With GW (G₀W₀@r²SCAN), we obtain for KH4WNS4 in I-4 a calculated smallest direct gap of 3.906 eV.

Calculations on LiTiPdIn intermetallic in F-43m, no. 216 with PBE0 yield a calculated smallest direct gap of 1.984 eV.